Compound, Symmetry, Theory, Onset of direct absorption at 1 per μm [eV], Theoretical onset above band gap [eV], Onset of direct absorption at 10 per μm [eV], Direct absorption at 589 nm [per μm], Efficiency of an ideal solar cell 0.5 μm thick by direct absorption [%]
BaHgO₇P₂, P1̄, r²SCAN shifted to the HSE06 gap, 4.77, 0.79, 5.51, 0.00, 0.0
C₂Co₂O₇, C2, r²SCAN+U shifted to the HSE06 gap, 3.10, 0.00, 3.53, 0.00, 3.4
Ba₂CeO₆Sb, C2/m, r²SCAN+U shifted to the HSE06 gap, 4.18, 0.95, 7.01, 0.00, 0.2
Cl₅MoORb₂, I4mm, r²SCAN+U+rVV10 shifted to the HSE06 gap, 3.10, 0.13, 3.37, 0.00, 3.5
Cs₃GaSe₃, P2₁/c, r²SCAN+rVV10 shifted to the HSE06 gap, 3.48, 0.22, 3.87, 0.00, 1.3
F₇InMnZr, Cmcm, r²SCAN+U shifted to the HSE06 gap, 5.32, 0.27, 5.45, 0.00, 0.0
C₁₁H₉CuN₂O₆P, P1̄, r²SCAN+rVV10 shifted to the HSE06 gap, 4.13, 0.50, 4.41, 0.00, 0.2
Bi₂GeO₅, Cm, r²SCAN shifted to the HSE06 gap, 3.55, 0.49, 4.15, 0.00, 0.9
ordered Ba₀.₅Sr₀.₅SO₃, C2/c, r²SCAN shifted to the HSE06 gap, 6.00, 0.06, 6.25, 0.00, 0.0
BaH₉Mn, P6₃/mmc, r²SCAN shifted to the HSE06 gap, 4.59, 0.27, 4.83, 0.00, 0.0
LiBaLuS3, Cmcm, r²SCAN shifted to the HSE06 gap, 3.29, 0.59, 4.45, 0.00, 2.0
AcSnSbO6, P-31c, r²SCAN shifted to the HSE06 gap, 5.40, 0.63, 5.82, 0.00, 0.0
C₁₀H₂₀O₂Si, P1̄, r²SCAN+rVV10 shifted to the HSE06 gap, 6.93, 0.18, 8.49, 0.00, 0.0
AgKMgS₂, P2/c, r²SCAN+rVV10 shifted to the HSE06 gap, 3.44, 0.26, 4.13, 0.00, 1.5
CaCsInO₃, Cmcm, r²SCAN shifted to the HSE06 gap, 4.06, 0.39, 5.02, 0.00, 0.0
AcI₄Na, C2/m, r²SCAN+rVV10 shifted to the HSE06 gap, 4.50, 1.06, 4.71, 0.00, 0.0